{"formula": "Sc3AsS2", "sg": "No. 71", "xc": "DFT (r2SCAN)", "formation energy [eV/atom]": -2.0}
{"formula": "thortveitite-type scandium digermanate", "xc": "DFT (r2SCAN)", "formation energy [eV/atom]": -2.8}
{"formula": "CrCoPt2", "sg": "P4/mmm", "xc": "DFT (PBE)", "formation energy [eV/atom]": -0.2}
{"formula": "NaReP2", "sg": "No. 194", "xc": "r2SCAN+rVV10", "formation energy [eV/atom]": -0.5}
{"formula": "Bi2SnSe4", "sg": "R3m", "xc": "r2SCAN+rVV10", "formation energy [eV/atom]": -0.4}
{"formula": "Sr4MgRh6Sb6", "sg": "Im-3m", "xc": "DFT (r2SCAN)", "formation energy [eV/atom]": -0.8}
{"formula": "TaNiPt2", "sg": "No. 4", "xc": "DFT (r2SCAN)", "formation energy [eV/atom]": -0.6}
{"formula": "CaHgCl4", "sg": "No. 14", "xc": "r2SCAN+rVV10", "formation energy [eV/atom]": -1.8}
{"formula": "Li3Sc(BO3)2", "sg": "C2", "xc": "DFT (PBEsol)", "formation energy [eV/atom]": -2.6}
{"formula": "K2Mg2BiSb2", "sg": "No. 129", "xc": "DFT (r2SCAN)", "formation energy [eV/atom]": -0.6}
{"formula": "LiPbBiF8", "sg": "I-4", "xc": "DFT (r2SCAN)", "formation energy [eV/atom]": -2.5}
{"formula": "Heusler Ru2TaAl", "sg": "Fm-3m", "xc": "DFT (r2SCAN)", "formation energy [eV/atom]": -0.8}
{"formula": "LiCuSb2S4", "sg": "No. 31", "xc": "r2SCAN+rVV10", "formation energy [eV/atom]": -0.6}
{"formula": "Rb2BiH", "sg": "No. 62", "xc": "DFT (r2SCAN)", "formation energy [eV/atom]": -0.4}
{"formula": "HfTaCN", "sg": "No. 160", "xc": "DFT (r2SCAN)", "formation energy [eV/atom]": -1.2}
{"formula": "CaMoO3", "sg": "No. 74", "xc": "DFT (PBEsol)", "formation energy [eV/atom]": -2.4, "experimental value": "CaMoO3 (Pnma): formation enthalpy -296 kcal/mol (298 K)"}